Computed values

At the rev-vdW-DF2 on r²SCAN+rVV10 geometries level, one Mg atom on free-standing monolayer 1H-WSe2 with two Se vacancies, one in each face and as close as they can be (remark: the same calculation in r2SCAN+rVV10 missed its lab check) shows an E_ads at the most favorable site, referenced to the isolated atom, positive for binding of 0.66 eV, a relative energy of the permeation transition state (reference: isolated atom) of 2.01 eV, a most favourable site energy, adatom on the perfect sheet taken as zero of -0.40 eV and a transition-state energy for passing through the sheet, relative to an adatom on the pristine sheet of 2.26 eV. According to HSE06+rVV10 on r²SCAN+rVV10 geometries, one Sb atom on free-standing monolayer GaSe with one Se vacancy in the upper face (remark: the same calculation in r2SCAN+rVV10 missed its lab check; may not be converged) has an E_ads at the most favorable site, referenced to the isolated atom, positive for binding of 3.55 eV, a relative energy of the permeation transition state (reference: isolated atom) of 0.38 eV, a most favourable site energy, adatom on the perfect sheet taken as zero of -3.30 eV and a transition-state energy for passing through the sheet, relative to an adatom on the pristine sheet of 0.63 eV. According to HSE06+rVV10 on r²SCAN+rVV10 geometries, one Pt atom on free-standing monolayer 1T-PtSe2 with one Pt vacancy (remark: the same calculation in r2SCAN+rVV10 missed its lab check; a much deeper state that heals the lattice may be missing; a lower state that displaces an atom of the sheet isn't counted) has an E_ads at the most favorable site, referenced to the isolated atom, positive for binding of 5.50 eV and a most favourable site energy, adatom on the perfect sheet taken as zero of -2.32 eV. According to r²SCAN+rVV10, one Mo atom on free-standing pristine monolayer h-BN (remark: this method missed its lab check) has an E_ads at the most favorable site, referenced to the isolated atom, positive for binding of 0.25 eV, a relative energy of the permeation transition state (reference: isolated atom) of 5.56 eV, a most favorable site energy measured from bulk molybdenum of 5.74 eV and a transition-state energy for passing through the sheet, relative to bulk Mo of 11.55 eV. At the RPBE on r²SCAN+rVV10 geometries level, one Fe atom on free-standing monolayer GaS with one S vacancy in the upper face (remark: the same calculation in r2SCAN+rVV10 missed its lab check) shows an E_ads at the most favorable site, referenced to the isolated atom, positive for binding of 3.71 eV, a relative energy of the permeation transition state (reference: isolated atom) of -0.86 eV, a most favourable site energy, adatom on the perfect sheet taken as zero of -3.40 eV and a transition-state energy for passing through the sheet, relative to an adatom on the pristine sheet of -0.56 eV. At the HSE06+rVV10 on r²SCAN+rVV10 geometries level, one Li atom on a free-standing graphene membrane with a F-terminated nanopore made by removing one six-membered ring, with 6 rim atoms bearing one F each (remark: the same calculation in r2SCAN+rVV10 missed its lab check) shows an E_ads at the most favorable site, referenced to the isolated atom, positive for binding of 2.85 eV and a most favourable site energy, adatom on the perfect sheet taken as zero of -1.53 eV. At the PBEsol on rescaled r²SCAN geometries level, interstitial C paired with interstitial N in copper dialuminide [I4/mcm] (θ phase structure, 96-site supercell, 3.47 Å apart, sharing 1 host neighbour, C beside 5 Al, N beside 4 Al) (remark: not checked against measurements) shows an E_b (positive if bound) of 0.274 eV. According to HSE06+rVV10 on r²SCAN+rVV10 geometries, one Zr atom on suspended single-layer 1H-WS2 with two vertically aligned S vacancies, one per face (remark: the same calculation in r2SCAN+rVV10 missed its lab check) has an E_ads at the most favorable site, referenced to the isolated atom, positive for binding of 6.24 eV, a relative energy of the permeation transition state (reference: isolated atom) of -1.50 eV, a most favourable site energy, adatom on the perfect sheet taken as zero of -3.90 eV and a transition-state energy for passing through the sheet, relative to an adatom on the pristine sheet of 0.84 eV. According to r²SCAN, the N-O pair (interstitial N and interstitial O) in Cu [Fm-3m] (108-site supercell) (remark: not checked against measurements) has a binding energy of the lowest-energy configuration found (positive = attractive) of 0.079 eV. According to RPBE on r²SCAN+rVV10 geometries, V adatom on freestanding N-doped divacancy graphene with 4 N atoms substituted at the vacancy edge (remark: the same calculation in r2SCAN+rVV10 missed its lab check) has an E_ads at the most favorable site, referenced to the isolated atom, positive for binding of 6.92 eV, a relative energy of the permeation transition state (reference: isolated atom) of -6.66 eV, a most favourable site energy, adatom on the perfect sheet taken as zero of -6.26 eV and a transition-state energy for passing through the sheet, relative to an adatom on the pristine sheet of -6.00 eV. At the RPBE on r²SCAN+rVV10 geometries level, one Li atom on a free-standing 1H-WS2 sheet with a WS3 vacancy complex cut from the top side, three S neighbours of the missing W being absent (remark: the same calculation in r2SCAN+rVV10 missed its lab check) shows an E_ads at the most favorable site, referenced to the isolated atom, positive for binding of 2.41 eV, a relative energy of the permeation transition state (reference: isolated atom) of -2.15 eV, a most favourable site energy, adatom on the perfect sheet taken as zero of -1.46 eV and a transition-state energy for passing through the sheet, relative to an adatom on the pristine sheet of -1.20 eV. According to HSE06+rVV10 on r²SCAN+rVV10 geometries, single Zr atom on unsupported graphene with one V_C point defect (remark: the same calculation in r2SCAN+rVV10 missed its lab check) has an E_ads at the most favorable site, referenced to the isolated atom, positive for binding of 8.79 eV, a relative energy of the permeation transition state (reference: isolated atom) of -3.60 eV, a most favourable site energy, adatom on the perfect sheet taken as zero of -6.78 eV and a transition-state energy for passing through the sheet, relative to an adatom on the pristine sheet of -1.60 eV. According to r²SCAN+rVV10, W adatom on a free-standing 1H-MoSe2 monolayer containing a single top-layer Se vacancy (remark: this method missed its lab check; a lower state that displaces an atom of the sheet isn't counted) has an E_ads at the most favorable site, referenced to the isolated atom, positive for binding of 5.02 eV, a most favorable site energy measured from bulk tungsten of 3.34 eV and a most favourable site energy, adatom on the perfect sheet taken as zero of -3.43 eV. According to r²SCAN+rVV10, one Zn atom on free-standing graphene with a trivacancy (remark: this method missed its lab check) has an E_ads at the most favorable site, referenced to the isolated atom, positive for binding of 2.92 eV, a most favorable site energy measured from bulk zinc of -1.23 eV and a most favourable site energy, adatom on the perfect sheet taken as zero of -2.77 eV. According to HSE06+rVV10 on r²SCAN+rVV10 geometries, one Ti adatom on free-standing monolayer 1H-MoS2 carrying a columnar O double substitution of S (remark: the same calculation in r2SCAN+rVV10 missed its lab check; a lower state that displaces an atom of the sheet isn't counted) has an E_ads at the most favorable site, referenced to the isolated atom, positive for binding of 3.29 eV and a most favourable site energy, adatom on the perfect sheet taken as zero of -1.06 eV. According to RPBE on r²SCAN+rVV10 geometries, a single Co atom on free-standing graphene with a six-atom hole (one ring) (remark: the same calculation in r2SCAN+rVV10 missed its lab check) has an E_ads at the most favorable site, referenced to the isolated atom, positive for binding of 6.08 eV and a most favourable site energy, adatom on the perfect sheet taken as zero of -5.94 eV. According to PBEsol on rescaled r²SCAN geometries, the O-O pair (O off-centre on a vacant Ir site) in Ir [Fm-3m] (108-site supercell, 2.41 Å apart, on lattice sites 2.72 Å apart, sharing no host neighbours, one O beside 2 Ir, one O beside 3 Ir) (remark: the same calculation in r2SCAN missed its lab check on indium's pairs in Cu and Ag; may include binding to the vacancy beside O; the interaction reaches far, so further shells and periodic images may matter) has an E_b (positive if bound) of 0.670 eV. According to RPBE on r²SCAN+rVV10 geometries, one Mo atom on free-standing graphene with a six-atom hole (one ring) whose 6 rim atoms each carry one F (remark: the same calculation in r2SCAN+rVV10 missed its lab check; a lower state that displaces an atom of the sheet isn't counted) has an E_ads at the most favorable site, referenced to the isolated atom, positive for binding of 0.22 eV and a most favourable site energy, adatom on the perfect sheet taken as zero of -0.39 eV. At the HSE06+rVV10 on r²SCAN+rVV10 geometries level, one Ni atom on free-standing monolayer 1H-MoS2 with two neighbouring empty S columns (remark: the same calculation in r2SCAN+rVV10 missed its lab check) shows an E_ads at the most favorable site, referenced to the isolated atom, positive for binding of 3.48 eV, a relative energy of the permeation transition state (reference: isolated atom) of -1.89 eV, a most favourable site energy, adatom on the perfect sheet taken as zero of -1.17 eV and a transition-state energy for passing through the sheet, relative to an adatom on the pristine sheet of 0.42 eV. At the r²SCAN level, the Si_Al-H_i pair in aluminum [Fm-3m] (108-site supercell, 1.91 Å apart, sharing no host neighbours, H beside 3 Al) (remark: not checked against measurements) shows an E_b (positive if bound) of -0.063 eV. According to RPBE on r²SCAN+rVV10 geometries, one Ni atom on free-standing monolayer 1H-MoSe2 with one Mo vacancy (remark: the same calculation in r2SCAN+rVV10 missed its lab check) has an E_ads at the most favorable site, referenced to the isolated atom, positive for binding of 6.19 eV, a relative energy of the permeation transition state (reference: isolated atom) of -6.03 eV, a most favourable site energy, adatom on the perfect sheet taken as zero of -3.93 eV and a transition-state energy for passing through the sheet, relative to an adatom on the pristine sheet of -3.77 eV. According to RPBE on rev-vdW-DF2 geometries, lone vanadium adatom on suspended monolayer 1H-TaS2 with a tantalum monovacancy (remark: the same calculation in r2SCAN+rVV10 missed its lab check) has an E_ads at the most favorable site, referenced to the isolated atom, positive for binding of 9.75 eV and a most favourable site energy, adatom on the perfect sheet taken as zero of -5.12 eV. According to r²SCAN+rVV10, one B atom on free-standing monolayer h-BN with a single B vacancy (remark: barely checked against measurements) has an adsorption energy E_ads at the most favourable site (referenced to the free atom, positive means bound) of 16.31 eV and an energy relative to an adatom on the pristine sheet (at its deepest site) of -15.67 eV. According to RPBE on r²SCAN+rVV10 geometries, one Sr atom on free-standing pristine graphene (remark: the same calculation in r2SCAN+rVV10 missed its lab check; may not be converged) has an E_ads at the most favorable site, referenced to the isolated atom, positive for binding of 0.36 eV and a relative energy of the permeation transition state (reference: isolated atom) of 11.71 eV. According to HSE06+rVV10 on r²SCAN+rVV10 geometries, one Ir atom on a free-standing 1H-MoSe2 sheet with a MoSe3 vacancy complex cut from the top side, three Se neighbours of the missing Mo being absent (remark: the same calculation in r2SCAN+rVV10 missed its lab check) has an E_ads at the most favorable site, referenced to the isolated atom, positive for binding of 7.55 eV and a most favourable site energy, adatom on the perfect sheet taken as zero of -4.75 eV. According to RPBE on r²SCAN+rVV10 geometries, isolated Al atom on a suspended pristine 1H-WS2 monolayer (remark: the same calculation in r2SCAN+rVV10 missed its lab check) has an E_ads at the most favorable site, referenced to the isolated atom, positive for binding of 0.51 eV and a relative energy of the permeation transition state (reference: isolated atom) of 4.09 eV. According to rev-vdW-DF2 on r²SCAN+rVV10 geometries, single nickel adatom on suspended monolayer HfS2 (1T polytype) without defects (remark: the same calculation in r2SCAN+rVV10 missed its lab check) has an E_ads at the most favorable site, referenced to the isolated atom, positive for binding of 4.44 eV and a relative energy of the permeation transition state (reference: isolated atom) of -2.06 eV. According to RPBE on r²SCAN+rVV10 geometries, isolated hafnium atom on a free-standing hexagonal BN monolayer with a quadruple vacancy, formed by removing one B atom and the three atoms bonded to it (remark: the same calculation in r2SCAN+rVV10 missed its lab check) has an E_ads at the most favorable site, referenced to the isolated atom, positive for binding of 2.90 eV and a most favourable site energy, adatom on the perfect sheet taken as zero of -2.78 eV. According to r²SCAN+rVV10, single Pd atom on Se-deficient freestanding monolayer 1T-HfSe2, with a closest pair of Se atoms removed from the top and bottom surfaces (remark: this method missed its lab check; the empty opening is metastable) has an E_ads at the most favorable site, referenced to the isolated atom, positive for binding of 5.53 eV, a relative energy of the permeation transition state (reference: isolated atom) of -4.57 eV, a most favorable site energy measured from bulk palladium of -1.09 eV, a transition-state energy for passing through the sheet, relative to bulk Pd of -0.13 eV, a most favourable site energy, adatom on the perfect sheet taken as zero of -1.92 eV and a transition-state energy for passing through the sheet, relative to an adatom on the pristine sheet of -0.96 eV. According to RPBE on r²SCAN+rVV10 geometries, one Fe atom on free-standing pristine monolayer 1T-PtS2 (remark: the same calculation in r2SCAN+rVV10 missed its lab check) has an E_ads at the most favorable site, referenced to the isolated atom, positive for binding of 2.57 eV and a relative energy of the permeation transition state (reference: isolated atom) of -0.72 eV. At the RPBE on r²SCAN+rVV10 geometries level, single cadmium adatom on suspended monolayer ZrS2 (1T polytype) without defects (remark: the same calculation in r2SCAN+rVV10 missed its lab check; may not be converged) shows an E_ads at the most favorable site, referenced to the isolated atom, positive for binding of -0.22 eV and a relative energy of the permeation transition state (reference: isolated atom) of 4.20 eV. According to HSE06+rVV10 on r²SCAN+rVV10 geometries, one Fe atom on free-standing monolayer 1T-HfSe2 with two Se vacancies, one in each face and as close as they can be (remark: the same calculation in r2SCAN+rVV10 missed its lab check; the empty opening is metastable) has an E_ads at the most favorable site, referenced to the isolated atom, positive for binding of 3.39 eV, a relative energy of the permeation transition state (reference: isolated atom) of -2.25 eV, a most favourable site energy, adatom on the perfect sheet taken as zero of -0.84 eV and a transition-state energy for passing through the sheet, relative to an adatom on the pristine sheet of 0.30 eV.